- Al3O3N in the amorphous state, reaction Al-N + NH3 → Al-NH2 + H-N of one molecule with one Al-N bond, avg. over 3 typical bond sites: r2SCAN+rVV10 (remark: this method missed its lab check on reaction energies; a learned potential made the glass; the search is unsure in glasses with a metal; at some sites the attacked bond doesn't fully break; at some sites it includes a lasting rearrangement of the glass) E(product) − E(empty glass) − E(free molecule) 1.80 eV
- AlHCl2* → AlHCl* + Cl* on the Al-terminated Ni2Al3(10-11) surface: RPBE//rev-vdW-DF2 (remark: this method puts whole depositions too far uphill) surface reaction energy ΔE, each adsorbate in its own cell -0.31 eV
- amorphous Si44O66 (SiOₓ, x = 1.5), reaction Si-Si + H2 → Si-H + H-Si of one molecule with one Si-Si bond, lowest located in a site search for this bond type: r2SCAN+rVV10 (remark: this method missed its lab check on reaction energies; the glass is a bond-switching model) E(product) − E(empty glass) − E(free molecule) -0.79 eV
- CH3OH(a) → CH3(a) + OH(a) on Ru(0001) precovered with 2.0 × 10¹⁴ CH2CHCHCH2/cm², in-plane cell area 1.02 nm²: r2SCAN+rVV10//rev-vdW-DF2 (remark: not checked against measurements) surface reaction energy ΔE, each adsorbate in its own cell -1.01 eV
- Si(100)-(2×1), with one Br on each dimer atom, etch step (*Si)2SiBr2 + H(g) → (*Si)SiHBr2 + *Si• (H• breaking the Si-Si back bond; once the site has reacted with 1 Br2), 1.18 nm² cell: rev-vdW-DF2//r2SCAN+rVV10 (remark: not checked against measurements; includes the strain of a crowded layer; one ligand starts as a bridge to another atom; other bonds change too) reaction energy from the separated reactants to the product, at the best site found -2.29 eV
- elementary step CH3OH* → CH3O* + H* on the Rh(111) surface precovered by 2.5 Me-amd nm⁻², 1.57 nm² cell, Me-amd: N,N'-dimethylacetamidinate: r2SCAN+rVV10//rev-vdW-DF2 (remark: not checked against measurements; the slab's lower magnetic state isn't used) surface reaction energy ΔE, each adsorbate in its own cell -0.20 eV
- reaction Al(CH3O)* → Al* + CH3O* on Al-terminated D023-ZrAl3(110): r2SCAN+rVV10//rev-vdW-DF2 (remark: this method puts whole depositions too far uphill) surface reaction energy ΔE, each adsorbate in its own cell -0.50 eV
- SiH3CH3* → CH3* + SiH3* on silicon-terminated tetragonal MoSi2(112) with 5.6 preadsorbed I/nm², in-plane cell area 1.24 nm²: optB88-vdW//rev-vdW-DF2 (remark: not checked against measurements; the surface itself rearranges; the search may have missed a lower arrangement of the layer) surface reaction energy ΔE, each adsorbate in its own cell 0.49 eV
- splitting of SiH3N(CH3)2* into N(CH3)2* + SiH3* on the mixed silicon/titanium-terminated Ti5Si3(0001) surface: RPBE//rev-vdW-DF2 (remark: not checked against measurements; the program warned about an electronic state) surface reaction energy ΔE, each adsorbate in its own cell -0.20 eV
- hydrogenated amorphous silicon carbide (SiC:H) with 42% H (modelled as Si40C44H60), reaction Si-H + H2S → Si-SH + H2 of one molecule with one Si-H bond, at one 1.49 Å bond picked for a low transition state, with the attacked Si bonded to 1 H and 3 C, and the leaving H to 1 Si: r2SCAN on r2SCAN+rVV10 geometries (remark: the same calculation in r2SCAN+rVV10 missed its lab check on reaction energies; the glass is a bond-switching model) energy change on reaction (starting from the free gas and the empty glass, by-product lost to the gas phase, negative if energetically favoured) -0.14 eV
- elementary step CF2C(O)CHC(CF3)O* → CF3C(O)CHC(CF)O* + F* on the Al/Cu-terminated θ-CuAl2(101) surface: RPBE//rev-vdW-DF2 (remark: not checked against measurements) surface reaction energy ΔE, each adsorbate in its own cell -2.09 eV
- Zr2Al2O7 in the amorphous state, reaction Al-O + HCl → Al-Cl + H-O of one molecule with one Al-O bond, at one 1.85 Å bond between the attacked Al (bonded to 5 O) and the leaving O (bonded to 1 Al and 3 Zr, at 91°, 101° and 110° to the bond), selected for its low transition state: rev-vdW-DF2 on r2SCAN+rVV10 geometries (remark: the same calculation in r2SCAN+rVV10 missed its lab check on reaction energies; a learned potential made the glass; other bonds change too; the search is unsure in glasses with a metal; the molecule falls apart with no barrier; the attacked bond doesn't fully break) E(product) − E(empty glass) − E(free molecule) 0.58 eV
- amorphous Si3N4 with 4.3 NH2 and 4.3 NH per nm², etch step (*N)2(*NH)Si(OH) + H2O(g) → (*N)2Si(OH)2···*NH2 (H2O adding across the Si-N back bond (to *NH), with a neighbouring group of the surface as the proton's relay), at the Si that starts bonded to O at 1.64, N at 1.71, N at 1.79 and N at 1.86 Å, 1.16 nm² cell: r2SCAN+rVV10 (remark: not checked against measurements; its edge-sharing tetrahedra may be unusually reactive; one patch of a glass that a learned potential made; one site of one small amorphous model; other bonds change too; the surface is metastable, as it has a lower form) energy change on forming the product from the separated reactants -2.54 eV
- CoCl2(10-14), ligand transfer Cl* + H(Me2amd) → Me2amd* + HCl (Me2amd = N,N'-dimethylacetamidinate), which hands Me2amd to a top Co atom (originally bonded to 5 Cl), 1.49 nm² cell: RPBE//r2SCAN+rVV10 (remark: not checked against measurements; the product has a lower form) ΔE (separated reactants → separated products) 1.04 eV, E_des(product) -0.25 eV
- elementary step SiH2OC(CF3)(CHC(CF3)(O))* → SiHOC(CF3)(CHC(CF3)(O))* + H* over the Ir(100) slab: rev-vdW-DF2 (remark: not checked against measurements) surface reaction energy ΔE, each adsorbate in its own cell -1.22 eV
- α-cristobalite SiO2(101) surface with 4.9 single silanols/nm², etch step (*O)SiCl3 + HCl(g) + H2O(g) → *OH + H2O(g) + SiCl4(g) (HCl breaking the last Si-O back bond, with H2O as the proton's relay; once the site has reacted with 2 HCl), simulation cell of 1.63 nm²: rev-vdW-DF2//r2SCAN+rVV10 (remark: not checked against measurements) ΔE_rxn with reactants and products at infinite separation 0.48 eV, reaction energy E_rxn (separated reactants to separated products, best of the sites sampled) 0.40 eV, reaction energy before product desorption (relative to isolated reactants) -0.56 eV, ΔE for desorbing both volatile reaction products 1.04 eV